DFT results

[DFT (r2SCAN)] Li2AuSb (F-43m, No. 216): bulk modulus B = 61 GPa